- rhombohedral Ca2Pt3Si in R-3m: r²SCAN root-mean-square Fermi speed ⟨v_F²⟩^(1/2) 6.17 10⁵ m/s
- PbZn19Sn2S19 in P3m1, substrate: Si(111): r²SCAN ε_misfit on Si(111) (best simple lattice match) 1.4 %, ε_misfit on Si(111) (best match with symmetry retained) 1.4 %, misfit strain for the best simple symmetry-preserving match to Si(111) 1.4 %, minimum matching area on Si(111) within 2% lattice mismatch 13 Å²
- orthorhombic PbO in Pnma: r2SCAN+rVV10 net magnetic moment μ 0.00 Bohr magnetons per atom
- rhombohedral AgInS2 in R-3m: r2SCAN, of the electrons alone real part of the refractive index 3.074, birefringence 0.008 [experiment: AgInS2 (chalcopyrite, I-42d): refractive index 2.5]